Computed values

At the HSE06 hybrid DFT level, MnNbO₄ (#6) shows a calculated least direct gap of 3.50 eV.
According to r2SCAN meta-GGA, HoCo₂Ge₂ (#139) has a nearest neighbours (Co–Ge) of 2.32 Å and a nearest neighbours (Ho–Ge) of 3.09 Å.
At the r2SCAN with spin–orbit coupling level, Na3Ca2NbS6 (C2/m) shows a valence split off energy of 0.10 eV, a valence spin splitting of 0.00 meV, a valence spin splitting coefficient α of 0.00 eV Å, a conduction spin splitting of 0.00 meV and a conduction spin splitting coefficient α of 0.00 eV Å.
At the r2SCAN meta-GGA level, Lu₃Ru₂Pd (#123) shows a formation energy of -0.69 eV/atom.
According to r2SCAN meta-GGA, LaScO3 (I4/mcm) has an electron effective mass of 0.84 m_e.
At the r2SCAN meta-GGA level, CaCu₂S₂ (#164) shows an electron density of states mass of 0.23 m_e, an effective density of conduction states at 300 K of 2.7e+18 per cm³, a distance to the next conduction band of 0.86 eV, a hole mass of 0.83 m_e, a hole density of states mass of 1.5 m_e and an effective density of valence states at 300 K of 4.5e+19 per cm³.
According to r2SCAN+rVV10, RbAuZrTe₃ (#11) has a field gradient Vzz (Rb) of -2.04 ×10²¹ V/m², a field gradient's asymmetry (Rb) of 0.46, a quadrupole coupling size (Rb) of 6.58 MHz, a highest NQR line (Rb) of 3.40 MHz, a field gradient Vzz (Zr) of -4.98 ×10²¹ V/m² and a field gradient's asymmetry (Zr) of 0.17.
At the r2SCAN+rVV10 level, K₂PtSeS (#44) shows a distance to the next valence band of 0.65 eV.
At the HSE06 hybrid DFT level, RbAcSiO4 (P21/m) shows a calculated band gap of 5.77 eV.
According to r2SCAN meta-GGA, BaCaPd (P21/m) has a resistivity times mean free path along worst axis of 76.0 ×10⁻¹⁶ Ω m².
According to r2SCAN with spin–orbit coupling, RhSCl (P3m1) has a valence spin splitting of 83 meV and a conduction spin splitting of 100 meV.
According to HSE06 hybrid DFT, monoclinic Ba₂CoSi₂O₇ has a sizes of the largest moments within atomic spheres (Co) of 2.53 μB.
According to r2SCAN meta-GGA, YCo₃B₂ (#191) has a unscreened plasma energy of free electrons of 3.01 eV, a lowest plasmon of 13.49 eV, a plasmonic quality −ε1/ε2 at 633 nm of 0.05, a sunlight absorbed by an opaque piece of 44 %, a daylight through a 10 nm film of 25 % and a mean interband ε2 from 800 to 2500 nm of 34.
According to r2SCAN meta-GGA, RhPt₂Au (#166) has a reflectance (450 nm) of 65 %, a reflectance (550 nm) of 70 %, a reflectance (633 nm) of 73 % and a reflectance (650 nm) of 73 %.
At the r2SCAN+rVV10 level, Y₆CoSb₂ (#189) shows a plasma frequency of 1.89 eV, a rms Fermi velocity of 2.59 ×10⁵ m/s, a resistivity times mean free path of 40.0 ×10⁻¹⁶ Ω m², a lowest plasma frequency of 1.29 eV, a highest plasma frequency of 2.72 eV and a resistivity times mean free path along best axis of 21.2 ×10⁻¹⁶ Ω m².
According to HSE06 hybrid DFT, K₂GeBr₂Cl₂ (#139) has a calculated least direct gap of 1.93 eV and a calculated band gap with spin-orbit coupling of 1.87 eV.
At the r2SCAN+rVV10 level, Na₃BiO(OH)₄·2H₂O (#2) shows an elastic constant (C44) of 7.8 GPa, an elastic constant (C55) of 9.0 GPa, an elastic constant (C66) of 34.1 GPa, an elastic constant (C14) of -1.6 GPa, an elastic constant (C15) of 1.3 GPa and an elastic constant (C16) of 2.3 GPa.
According to r2SCAN meta-GGA, VSiAs (#129) has a reflectance (450 nm) of 54 %, a reflectance (550 nm) of 52 %, a reflectance (633 nm) of 51 % and a reflectance (650 nm) of 51 %.
According to r2SCAN meta-GGA, BaIr₂GaSi (#129) has a volume of 19.2 Å³/atom.
At the r2SCAN+rVV10 level, BaPb₂GeCl₈ (#10) shows a formation energy of -1.64 eV/atom.
At the r2SCAN meta-GGA level, Ba₄BiSn₃O₁₂ (#229) shows a nearest neighbours (Sn–O) of 2.03 Å, a nearest neighbours (Bi–O) of 2.16 Å and a nearest neighbours (Ba–O) of 2.97 Å.
According to r2SCAN meta-GGA, ordered V₃Sn₀.₅Si₀.₅ (#200) has a unscreened plasma energy of free electrons of 3.23 eV, a lowest plasmon of 19.77 eV, a plasmonic quality −ε1/ε2 at 633 nm of 0.11, a sunlight absorbed by an opaque piece of 38 %, a daylight through a 10 nm film of 18 % and a mean interband ε2 from 800 to 2500 nm of 47.
According to r2SCAN meta-GGA, YZr₂P₃ (#71) has a nearest neighbours (Zr–P) of 2.67 Å and a nearest neighbours (Y–P) of 2.70 Å.
At the r2SCAN meta-GGA level, La₄PtAl₁₂ (#229) shows an elastic constant (C11) of 155 GPa, an elastic constant (C12) of 40.4 GPa and an elastic constant (C44) of 66.0 GPa.
According to r2SCAN meta-GGA, Hf₂Ir₅Ga (#55) has a nearest neighbours (Ir–Ga) of 2.63 Å, a nearest neighbours (Hf–Ir) of 2.73 Å and a nearest neighbours (Ir–Ir) of 2.74 Å.
At the r2SCAN meta-GGA level, CaGa₂Bi (#123) shows a resistivity times mean free path along worst axis of 11.8 ×10⁻¹⁶ Ω m².
At the r2SCAN meta-GGA level, Sc2Pt2Ga3Al (Cm) shows a volume of 16.9 Å³/atom.
At the r2SCAN+rVV10 level, CsEuAsS₃ (#14) shows a distance to the next valence band of its spin of 0.00 eV and a distance to the valence top of the other spin of 2.04 eV.
At the r2SCAN meta-GGA level, Y2MnRh3 (R-3m) shows a resistivity times mean free path along worst axis of 23.4 ×10⁻¹⁶ Ω m².
According to r2SCAN+rVV10, Ti₃Sn₅S₁₂ (#6) has a nearest neighbours (Ti–S) of 2.35 Å and a nearest neighbours (Sn–S) of 2.54 Å.
At the r2SCAN meta-GGA level, LaMn₂Si₂B (#123) shows a bulk modulus of 110 GPa.
According to r2SCAN meta-GGA, NiRhPd6 (P4/mmm) has a mean Bader basin volume (Ni) of 11.3 Å³, a mean Bader basin volume (Rh) of 14.7 Å³ and a mean Bader basin volume (Pd) of 14.9 Å³.